First-principles data

We ran HSE06 on Gd2Si2O7 (Pnma) and found that its calculated band gap is 6.87 eV.
We ran r2SCAN on Ag2Ga2TeS3 (C2, monoclinic) and found that its bulk modulus is 59 GPa.
We ran r2SCAN on TlRh2O4 (Fd-3m, cubic) and found that its net moment is 0.00 μB/atom.
When the (131) surface of LaPbGe (Cmcm) is calculated with r2SCAN, the work function is 3.41 eV.